Computed values

We ran HSE06 on r2SCAN geometries on an In atom (with a share of the trapped electrons; neighbours O at 2.11, 2.11, 2.13 and 2.28 Å; nearest metal In at 3.11 Å; 2.1 Å from the defect) at an O vacancy (charge 0; the missing O was bonded to 2 In, 1 Ga and 1 Zn; nearest metals In at 1.9 Å, Zn at 2.0 Å, Ga at 2.0 Å, In at 2.1 Å and Zn at 3.3 Å) in amorphous-phase InGaZnO₄ (remark: such values missed their lab check, which had only other elements; a learned potential made the glass) and found that its QCC C_Q for In-115 is -222 MHz and its electric field gradient asymmetry parameter is 0.10.